Calculated properties

r2SCAN meta-GGA predicts that a free-standing 0.76 nm thick (110) film of Cu (Fm-3m) (6 atomic layers, with 5.5 O atoms/nm² adsorbed in an ordered layer on the top face) has an adsorption height of O relative to the highest film atom of 0.72 Å and a closest contact distance from adsorbed oxygen to any copper atom of 1.84 Å.
r²SCAN+rVV10//rev-vdW-DF2 gives the reaction Hf(NH2)I2* → Hf(NH2)I* + I* on Hf/N-terminated HfN(100) (remark: this method puts whole depositions too far uphill; the program warned about an electronic state) a ΔE_rxn (species adsorbed separately) of -0.08 eV.
ωB97X-D3(BJ) predicts that the gas-phase MoO2F2 + CH3 → MoO2F + CH3F abstraction transition state (via the spin-doublet route) has a bond-breaking Mo···F distance of 1.95 Å, a Mayer bond order of the breaking Mo–F bond of 0.53, a r_C–F (forming bond) of 1.90 Å and a Mayer's bond order for the nascent carbon-fluorine bond of 0.25.
transition-state theory on rev-vdW-DF2//r²SCAN+rVV10 gives the reaction H* + H* → H2(g) (recombinative desorption) at neighbouring atoms of two dimers in one row (Si-H and Sn-H) on otherwise bare Si(001)-(2×1) (A = 2.36 nm² per surface cell) (remark: r2SCAN+rVV10 missed its lab check on barriers; a state with two lone dangling bonds may have a lower, spin-polarized form) a common logarithm of the reaction rate constant over the barrier (s⁻¹) at T = 400 °C of 5.1, a common logarithm of the reaction rate constant over the barrier (s⁻¹) at T = 600 °C of 7.0, a common logarithm of the reaction rate constant over the barrier (s⁻¹) at T = 800 °C of 8.2 and a common logarithm of the reaction rate constant over the barrier (s⁻¹) at T = 1000 °C of 9.0.
LAK + a wind-force scattering model gives the impurity-diffusion jump of one magnesium atom into a neighboring rhodium vacancy in Rh (Fm-3m, cubic) (jump distance 2.69 Å, fractional displacement (0, 0.5, 0.5)) (remark: the same calculation in r2SCAN missed its lab check; its sign is often wrong in transition metals) a K (= Z*w·ρ, j ∥ jump direction, negative along the electron flow) of 23 μΩ-cm.
r²SCAN+rVV10 gives one Ti atom on unsupported monolayer h-BN with one missing N atom (transition state for permeation through the layer) an energy cost of deforming the sheet of 6.79 eV.
r²SCAN-D4/SMD//B3LYP-D4 with no outer waters predicts that [Sr(H2O)9]²⁺ + C2H6O7P2²⁻ = [Sr(C2H6O7P2)(H2O)5] + 4 H2O (aqueous) (ligand, in any protonation state: 1-hydroxyethane-1,1-diphosphonate) (remark: the same calculation in ωB97M-V/SMD missed its lab check; the method's mean absolute error on like measurements is 8.8 log units) has a log10 of the stability constant at 25 °C of 10.3.
rev-vdW-DF2 gives the NH2/C54-TiSi2(131) adlayer (Si/Ti-terminated substrate, axes a < b < c) (in-plane cell area 1.11 nm²) (remark: the surface itself rearranges; at best metastable in rev-vdW-DF2) a surface work function at 14.5 adsorbates/nm² of 2.60 eV and an average Bader charge per adsorbate at a coverage of 14.5 nm⁻² of -0.74 e.
scalar-relativistic ωB97M-V predicts that a pair of neutral B and Kr atoms in vacuum (lowest-energy state found, with respect to the isolated atoms) (remark: not checked against measurements) has an E_int at R = 0.9 Å of 68.69 eV, an E_int at R = 1 Å of 44.79 eV, an E_int at R = 1.1 Å of 29.16 eV, an E_int at R = 1.2 Å of 19.08 eV, an E_int at R = 1.3 Å of 12.63 eV and an E_int at R = 1.4 Å of 8.512 eV.
PBEsol at r²SCAN's lattice predicts that the fluorine-fluorine pair (F_i–F_i) in Si (charge 0, C2h symmetry, local vibrational mode: the 2nd highest of 2 found about its light atoms, shared by the defect's F and F) (remark: further local modes may be missing) has a harmonic vibrational frequency (64-site supercell, single k-point) of 533 cm⁻¹.
LDA on r²SCAN geometries predicts that the T2-type planar fault (I3) lying on (0001) in BeO (beryllium oxide) (P63mc, hexagonal) has an electron potential-energy step across the fault, towards the cation face of -0.267 eV.
HSE06-D3(BJ)//r²SCAN+rVV10 predicts that a neutral As atom on Si's site in biaxially strained H-covered Si(001)-(2×1), ε = +3.0% (A = 2.51 nm² per surface cell) (remark: r2SCAN+rVV10 missed its lab check; its electronic state is in doubt) has an E_seg(9→1), top layer, negative = favourable of 0.25 eV, a layer-9-to-layer-2 segregation energy, negative values favour segregation of -0.04 eV, an E(layer 3, between dimer rows) − E(layer 9) of 0.16 eV, a ΔE(9→3) under a dimer row, negative when favorable of -0.12 eV, a layer-9-to-layer-4 segregation energy, inter-row position, negative values favour segregation of 0.08 eV and an E(layer 4, under a dimer row) − E(layer 9) of -0.06 eV.
PBE0-D3(BJ)//ωB97X-D3(BJ) gives the gas-phase reaction Mo(cyclo[CH2CHCHCHCHCHCH])(CO)2 + SiH(OSiH3)3 → MoH(cyclo[CH2CHCHCHCHCHCH])(Si(OSiH3)3)(CO)2 (second reactant: a molecular model of a hydride; surface modeled: silica) (remark: not checked against measurements; the bond is only partly broken in the product) a molar reaction enthalpy ΔrH at T = 298 K of -129.7 kJ/mol.
HSE06 on r²SCAN geometries predicts that an H atom (neighbours Ga at 1.60 Å (which has 3 O), Zn at 1.85 Å (3 O); nearest O at 2.64 and 2.65 Å) at an O vacancy holding two H (charge +1; as one H on metal and a hydroxyl; the missing O was bonded to 2 Ga and 2 Zn; nearest metals Zn at 1.7 Å, Ga at 1.9 Å, Ga at 2.3 Å, Zn at 2.5 Å and Ga at 3.4 Å) in amorphous mixed oxide of indium, gallium and zinc in the atomic proportions 1:3:2 (remark: a learned potential made the glass; it may ionize in a larger cell; this form is never the stable one in HSE06) has a s contribution to the local spin moment in the PAW sphere of 0.010 electrons.
r2SCAN meta-GGA predicts that an O atom (bonded to 1 In, 1 Ga and 1 Zn at 1.83 to 2.13 Å) in amorphous mixed oxide of indium, gallium and zinc in the atomic proportions 3:1:2 (melt-quench model no. 3, without defects) (remark: such values missed their lab check; a learned potential made the glass) has a ¹⁷O NMR quadrupolar coupling parameter C_Q of -5.17 MHz and an EFG asymmetry parameter η of 0.77.
ωB97X-D3(BJ) gives gaseous CoCl3⁻ (quartet, anion of: cobalt trichloride) a harmonic wavenumber of normal mode 1 of 6 in order of increasing frequency of 92 cm⁻¹, a harmonic wavenumber of normal mode 2 of 6 in order of increasing frequency of 95 cm⁻¹, a harmonic wavenumber of normal mode 3 of 6 in order of increasing frequency of 98 cm⁻¹, a harmonic wavenumber of normal mode 4 of 6 in order of increasing frequency of 296 cm⁻¹, a harmonic wavenumber of normal mode 5 of 6 in order of increasing frequency of 369 cm⁻¹ and a harmonic wavenumber of normal mode 6 of 6 in order of increasing frequency of 369 cm⁻¹.
ωB97X-D3(BJ) gives gaseous HfCl2(OiPr)⁻ (singlet, anion of: dichloro(isopropoxo)hafnium) a Hirshfeld partial charge on hafnium of 0.03 e, a per-atom Cl Hirshfeld charge of -0.36 e and an isopropoxide ligand charge (Hirshfeld) of -0.31 e.
HSE06 + one-dimensional multiphonon theory gives an iridium interstitial defect in beta-Si3N4 (P63/m, hexagonal) (overall spin moment 1 μB when the defect charge is -2, 0 μB when it is -3, metastable arrangement when it is -2) (remark: one charge is never the lowest (negative U); the carrier changes its orbital on the way; the repulsion is overstated; depends on where the coupling is taken; such values missed their lab check badly, and real capture can be far faster) an electron-capture cross section of the -2 charge state at 300 K, direct multiphonon process of 3e-22 cm², an electron-capture cross section of the -2 charge state at 150 K, direct multiphonon process of 3.8e-24 cm², an electron-capture cross section of the -2 charge state at 450 K, direct multiphonon process of 2.9e-21 cm², a Cn (300 K, direct multiphonon capture, defect charge q = -2 before capture) of 4.2e-15 cm³/s and an Eσ for electron capture near 300 K, initial charge state q = -2 of 0.15 eV.
r²SCAN+rVV10 gives hydroxylated bixbyite In2O3(111), with 3.4 bridging OH per nm², after replacing 2.3 OH per nm² by Br (1.78 nm² cell) an average Bader charge on added Br atoms coordinated to 2 In of -0.62 e and a mean length of the Br-In bonds formed by added Br with In coordination number 2 of 2.827 Å.
transition-state theory on rev-vdW-DF2//r²SCAN+rVV10 predicts that the reaction O-H* + MoOCl4 → O-MoOCl3* + HCl on amorphous TiO2 with 4.1 OH per nm² (1.46 nm² cell, gas at 10 Pa) (remark: this method missed its lab check on sticking probabilities; a lower path may exist; one patch of a glass that a learned potential made; with estimated vibrations) has an Arrhenius activation energy referenced to the adsorbed state at 250 °C of 0.40 eV, a log10 of the rate constant from the adsorbed state in s⁻¹ at 250 °C of 8.8, a log kb (base 10, backward reaction, s⁻¹) at 250 °C of 7.1 and a base-10 logarithm of the reactive sticking coefficient, 250 °C of -0.9.
optB88-vdW//rev-vdW-DF2 gives the reaction Al(N(CH3)2)(CH3)2* → Al(N(CH3)2)(CH3)* + CH3* on Al-terminated γ-TiAl(110) (remark: this method puts whole depositions too far uphill) a ΔE_rxn (species adsorbed separately) of -0.08 eV.
ωB97X-D3(BJ) gives gaseous W(O)Me2 (name: dimethyloxotungsten) (remark: a ground state's spin is unsure) a Hirshfeld partial charge on tungsten of 0.65 e, a Hirshfeld partial charge on oxygen of -0.34 e, a Hirshfeld charge per methyl ligand of -0.15 e, a Hirshfeld spin on W of 1.90, a Hirshfeld spin on O of -0.03 and a Hirshfeld spin population per CH3 ligand of 0.07.
CCSD(T)//ωB97X-D3(BJ) gives the gas-phase electron-impact dissociative ionization e + ZrOCl → ZrCl⁺ + O + 2e (remark: not checked against measurements; some of this molecule's thresholds have a large triples correction) a 0 K thermochemical threshold energy of 14.56 eV.
LAK on r²SCAN geometries gives an O atom (bonded to 1 In and 3 Ga; 1.80 Å from the defect) at an O vacancy holding two H (charge +2; as one H on metal and a hydroxyl; the missing O was bonded to 1 In and 2 Ga; nearest metals Ga at 1.6 Å, In at 2.1 Å, Ga at 2.7 Å, Ga at 3.0 Å and In at 3.2 Å) in amorphous In-Ga oxide (In:Ga = 1:1) (remark: such values missed their lab check; a learned potential made the glass) a ¹⁷O NMR quadrupolar coupling parameter C_Q of -3.73 MHz.